DFT results

In2PSb (space group P-4m2, no. 115), substitutional arsenic on the antimony site, substituted fraction x = 1/8 by DFT-LDA (remark: doubtful: it includes the strain energy of another functional's geometry) -> substitution energy -0.32 eV
RuAsP (space group Pmn21, no. 31) by MACE-MPA-0 (machine-learned potential) -> volume 15.8 Å³ per atom
HfZrSn4S8Se4 (space group Cm, no. 8) by r2SCAN+D3(BJ) -> mean distance from Hf to its 6 nearest neighbours 2.604 Å, mean distance from Zr to its 6 nearest neighbours 2.624 Å
HfTiS4 (010) (space group Cmmm, no. 65), d_slab = 16.8 Å by GGA-PBEsol -> ionization potential 6.16 eV
2H-SiC (space group P63mc), (10-10) surface, 5.3 Å film, hydrogen-capped by HSE06@PBE -> ionization potential 5.70 eV
CoZnO3 (space group R-3, no. 148), substitutional nickel on the zinc site, substituted fraction x = 1/8 by GGA-PBEsol -> lattice constant a 4.875 Å, lattice constant c 13.41 Å, mean distance from the doped site to its 3 nearest neighbours 1.933 Å, change in volume per atom -1.314 %
Cu3In2AlO6 (space group C2/m, no. 12), neutral aluminum antisite on the copper site (4-fold site), cell size N_atoms = 36 by GGA-PBEsol -> mean outward shift of the defect site's first shell of neighbours -0.018 Å, largest shift of a host atom 0.098 Å
LiAuS (space group Fddd), neutral S-on-Au antisite, 24-atom cell, from the pure elements by GGA-PBE -> formation energy 1.28 eV
MoW2Se3Te3, freestanding sheet by r2SCAN meta-GGA -> highest zone-centre vibration of the computed cell 307.8 cm⁻¹
ZrBr3Cl (space group P1, no. 1) by DFT-LDA (remark: doubtful: it includes the strain energy of another functional's geometry) -> energy of mixing from ZrCl4 and ZrBr4 in the P2/c structure 2.196 meV/atom
GaB2As3 (space group P3m1, no. 156), substitutional carbon on the boron site (site 1 of 2), substituted fraction x = 1/8 by SCAN (remark: doubtful: it includes the strain energy of another functional's geometry) -> substitution energy 2.92 eV
CdI2-type HfSe2, neutral copper interstitial, cell size N_atoms = 27 by PBE+D3(BJ) -> largest shift of a host atom 0.032 Å